At the rev-vdW-DF2 level, the CHCHCCH(O)CH2CH2CC + O → CCHCCH(O)CH2CH2CC + OH reaction with all species adsorbed on Ir(100) (remark: not checked against measurements) shows a ΔE of reaction with adsorbates at infinite separation of 0.30 eV. According to HSE06-D3(BJ)//r2SCAN+rVV10, the etch step *PH + HCl(g) → Cl (on 1 Ga) + *PH-H (HCl splitting its H-Cl bond; once the site has reacted with 1 HCl) on bare GaP(110) (1.25 nm² cell) (remark: not checked against measurements) has a forward activation barrier starting from the adsorbed reactant of 0.99 eV, an E_TS relative to the separated reactants of 0.15 eV and a transition-state energy relative to the final state, E_TS − E_FS of 0.69 eV. According to r2SCAN, an O atom (bonded to 1 In and 2 Ga; 3.14 Å from the defect) at an O vacancy with one H 2.7 Å away (charge -1; as H on metal; the missing O was bonded to 2 In and 1 Ga; the metals nearest to the vacant site are In at 1.5 Å, Ga at 1.7 Å, In at 2.9 Å, Zn at 3.2 Å and In at 3.3 Å) in amorphous phase of In-Ga-Zn-O with 3:1:1 cation stoichiometry (remark: not checked against measurements; a learned potential made the glass; metals trap two of the electrons, and in HSE06 such forms are almost never as stable as charge +1; includes a lasting rearrangement of the glass; without the cell's charged background, about 0.2 eV higher per unit of positive charge; with the core hole its sign may differ) has an initial-state chemical shift of the O 1s binding energy from its mean in the defect-free film of -0.02 eV and an O 1s binding energy shift without final-state effects, relative to the same atom in the absence of the defect of -0.04 eV. According to r2SCAN, Pca2₁ ZrO2 with Al on 6.25% and W on 3.12% of the cation sites (stress-free, one Zr29Al2WO64 SQS, homogeneous ferroelectric reversal, oxygen shifting across the cation planes via the Pbcm phase) (remark: the same calculation in r2SCAN+rVV10 missed its lab check; real films switch at far lower fields) has a theoretical intrinsic coercivity from the steepest slope of the polarization-reversal path, forward of 12.8 MV/cm and a backward-switching intrinsic E_c, from the steepest gradient of the energy–polarization path of 12.7 MV/cm. According to PBEsol on rescaled r2SCAN geometries, a substrate-free layer, 0.23 nm thick, parallel to the (100) plane of hafnium nitride (Fm-3m) (1-atomic-layer slab) (remark: not checked against measurements) has a formation energy per atom relative to the parent bulk crystal at 0 K of 1.307 eV per atom and an effective surface energy γ_eff at 0 K (excess energy per nominal area) of 2.08 J/m2. According to PBEsol ΔSCF on HSE06 geometries, a Si atom (bonded to 4 O at 1.59 to 1.83 Å; 2.3 Å from the defect's centre; 2.2 Å into the amorphous SiO2 from the interface) at an O vacancy (charge +2; 3.1 Å into the amorphous SiO2 from the interface) in a stack of bilayer of a-Al2O3 on top of a-SiO2 (remark: atoms' shifts narrowly missed their lab check; one small model of the interface; atoms move off their sites; the frozen core made Si's shifts 12% too large in test molecules; not converged with the cell's size) has a Si 2p BE shift vs. the same atom without the defect of 1.71 eV and an initial-state part of the defect-induced Si 2p BE shift (same atom, with vs. without the defect) of 1.75 eV. According to r2SCAN+rVV10, the anatase polymorph of TiO2 with 1 Al and 1 P incorporated substitutionally at Ti sites for every 16 formula units (most favorable arrangement found, no external stress) (remark: this method missed its lab check; the rutile cell can't hold a distortion that may lower it; these methods wrongly put other TiO2 phases below rutile) has an energy with the rutile phase taken as zero of 8.6 meV per formula unit. At the r2SCAN + Kubo-Greenwood on PBEsol geometries level, randomly placed Zr atoms on Al sites in Al (Fm-3m) (2.9 per 100 lattice sites, atoms at rest, averaged over directions) shows a residual (zero-temperature) resistivity of 14.8 μΩ cm and a concentration-normalised residual resistivity of the defects of 5.1 μΩ cm per % of sites. According to r2SCAN, substitutional Ru on the Si site at the Si-terminated CoSi2(111)/β-Si3N4(0001) coincidence interface (solute occupying an Si site 2.3 Å from the interface plane, one per 0.49 nm², surface cells matched 4:1, rotated by 0°, Si3N4 strained -1.2% and -1.2%) (remark: not checked against measurements; an idealized interface, with no sites tried inside the Si3N4; depends on the coverage, as the cell is narrow) has an E_seg relative to a substitutional site in bulk CoSi2 (negative if bound) of -0.01 eV. According to r2SCAN+rVV10//rev-vdW-DF2, the reaction ScCp3(g) + 63/5 Al(CH3)2Cl(g) → Al3Sc(s) + 33/10 AlCp(g) + 63/10 Al(CH3)Cl2(g) + 3/2 H2(g) + 87/5 CH3(g) (remark: this method missed its lab check, putting depositions too far uphill) has an electronic energy change of the reaction, ΔE of 35.17 eV, a Gibbs free energy of reaction at 200 °C and 1 bar partial pressure of each gas of 24.29 eV, a Gibbs free energy of reaction at 300 °C and 1 bar partial pressure of each gas of 22.42 eV and a Gibbs free energy of reaction at 400 °C and 1 bar partial pressure of each gas of 20.57 eV. At the PBE0-D3(BJ)//ωB97X-D3(BJ) level, the gas-phase silylation Ir(Me-amd)(CO)2 + Si2H6 → Ir(SiH3)(CO)2 + SiH3N(C(CH3)(NCH3))(CH3) (Me-amd: N,N'-dimethylacetamidinate) (remark: not checked against measurements) shows an enthalpy of the singlet transition state for step 2 of 2 relative to the separated reactants at 298 K of 8.9 kJ mol⁻¹. At the r2SCAN with a full core hole level, an O atom (neighbours Ga at 1.87 Å (which has 4 O), Zn at 1.89 Å (3 O), Zn at 1.99 Å (4 O), Zn at 2.37 Å (4 O); 2.66 Å from the defect) at an O vacancy (charge +2; the missing O was bonded to 1 Ga and 2 Zn; nearest metals Zn at 2.2 Å, Zn at 2.3 Å, Ga at 2.7 Å, Ga at 3.1 Å and Zn at 3.3 Å) in amorphous Ga-Zn-O with Ga:Zn = 1:5 (1 eV broadening, energies calibrated against the measured ZnO peak) (remark: not checked against measurements; a learned potential made the glass; includes a lasting rearrangement of the glass) shows a X-ray absorption cross-section σ at O K-edge peak 1 of 2 of 1.07 Mb and a X-ray absorption cross-section σ at the 2nd of 2 O K-edge peaks of 0.49 Mb. At the optB88-vdW//rev-vdW-DF2 level, Ti(CH3CH(CH3)O)4 adsorbed on Si-terminated C54-TiSi2(111) precovered with 4.4 I per nm² (1.82 nm² cell) (remark: the same calculation in rev-vdW-DF2 missed its lab check on clean surfaces) shows an adsorption energy E_ads (negative = bound) of -1.05 eV. At the r2SCAN+rVV10 on rev-vdW-DF2 geometries level, an ordered monolayer of the carboxylic acid C11H5F17O2 (R-COOH → RCOO* + ½ H2, R = 1H,1H,2H,2H-perfluorodecyl) on clean Re(0001) (1-molecule cell, 2.54 molecules/nm²) (remark: not checked against measurements) shows a per-molecule reaction energy ΔE_r (from the uncoated surface and gaseous reactant, ΔE_r < 0 favorable) of -2.31 eV and a WF of the uncoated surface of 5.17 eV. At the r2SCAN+rVV10 level, a 6-atom Sb cluster on bare wurtzite ZnO(10-10) (lowest form found, unreacted with the surface) (remark: this method missed its lab check; a larger cell may hold a lower, longer shape; the flat form isn't level) shows a binding energy per atom relative to isolated adatoms (positive = bound) of 1.00 eV, an energy required to detach a single atom from the cluster onto the bare surface as an isolated adatom of 1.49 eV, an average binding energy per atom of the supported cluster, free-atom reference (positive = bound) of 2.81 eV, an energy cost of dividing into two surface-bound clusters with 4 and 2 atoms of 0.59 eV and an energy cost of dividing into two surface-bound clusters with 3 and 3 atoms of 1.07 eV. At the r2SCAN level, an extra He atom in amorphous W2N (in one cell, at the highest saddle of the easiest endless path, with nearby atoms W 1.74, N 1.86, N 1.98 Å away) (remark: a learned potential made the glass) shows a Bader atomic charge q(He) of -0.09 e, an approximate partial molar volume of helium (per atom) of 10.7 Å^3 and a max. host atom displacement (N moves most) of 0.50 Å. According to r2SCAN+rVV10, the reaction SiH2(g) → SiH2* (addition to dangling bonds; the Si atom bridges the two sites) at two neighbouring top atoms (bare C and bare C) on (111) surface of diamond covered with hydrogen except at the reaction site (0.88 nm² surface cell) (remark: not checked against measurements; a structure isn't fully relaxed; its electronic state is in doubt; one of the step's bonds has already formed) has an adsorption energy before reaction (negative if bound) of -2.84 eV. According to r2SCAN+rVV10, the etch step CCl4(g) → CCl3 (near the surface, with no covalent bond to it) + Cl (on 1 Sn), where the CCl3 is held as a cation (CCl4 breaking its C-Cl bond) on bare rutile SnO2(110) (1.29 nm² cell) (remark: sensitive to the slab's thickness; charges from the smooth valence density) has a q_Bader(reacting Sn) at the TS of 2.49 e, a q_Bader(reacting O) at the TS of -1.22 e, a q_Bader(reacting C) at the TS of 0.42 e and a q_Bader(reacting Cl) at the TS of -0.54 e. At the rev-vdW-DF2//r2SCAN+rVV10 level, the etch step (*Si)2(*SiH)Si• + Cl2(g) → (*Si)2(*SiH)SiCl + Cl(g) (the dangling bond taking Cl from Cl2) on Si(100)-(2×1):H with one H per dimer atom (1.18 nm² surface cell) (remark: r2SCAN+rVV10 missed its lab check on barriers; other bonds change too; semilocal DFT tends to lower or remove radicals' barriers) shows a backward barrier from the surface-bound products of 3.01 eV and an overall energy barrier (largest increase from any state to a subsequent one, including desorption) of 1.87 eV. At the transition-state theory on r2SCAN+rVV10 with RPBE's prefactor level, a single Ti adatom at a close-packed step of fcc Co(100) (remark: this method missed its lab check on barriers) shows a per-path rate constant for adatom hopping on the terrace at 25 °C of 4.5e+07 s⁻¹, a per-path rate constant for adatom hopping on the terrace at 100 °C of 4e+08 s⁻¹, a per-path rate constant for adatom hopping on the terrace at 250 °C of 4.8e+09 s⁻¹ and a per-path rate constant for adatom hopping on the terrace at 400 °C of 1.9e+10 s⁻¹. At the HSE06 level, a vacant O site near the interface of the ZrO2/SiO2 stack on the (001) face of Si (0.8 Å into amorphous SiO2 from interface 3 (second SiO2/ZrO2 interface), site bonded to 1 Si and 2 Zr) (remark: one site in one model; shallow levels aren't counted; a nearby site is lower; a lower state of another sort isn't counted) shows a stable charge state at the Si VBM of 2 e and a stable charge state with the Fermi level at the conduction band minimum of Si of 0.00 e. At the LAK on r2SCAN geometries level, an O atom (bonded to 2 In and 1 Ga at 1.93 to 2.11 Å) in amorphous In-Ga-O with In:Ga = 1:1 (quenched structure 7, no defects) (remark: such values missed their lab check; a learned potential made the glass) shows a ¹⁷O quadrupolar coupling constant C_Q of 4.68 MHz. At the harmonic transition-state theory on optB88-vdW//rev-vdW-DF2 level, the dissociation of adsorbed N2O into adsorbed N2 and O on Mo(110) with 2.3 preadsorbed Cp ligands per nm² (surface cell area 1.75 nm²) (remark: the same calculation in rev-vdW-DF2 missed its lab check on clean surfaces' barriers) shows a log10 of the reverse reaction rate per site in s⁻¹ at unit coverages and 300 °C of -12.8 and a log10 of the probability of reaction per impinging gas molecule at 300 °C, provided the layer does not block it of 0.0. At the PBEsol on rescaled r2SCAN geometries level, O migration by the interstitial mechanism in RuTi (Pm-3m) (remark: not checked against measurements) shows a migration energy for three-dimensional diffusion excluding zero-point energy of 1.78 eV and a migration energy E_m for three-dimensional diffusion including r2SCAN ZPE of 1.77 eV.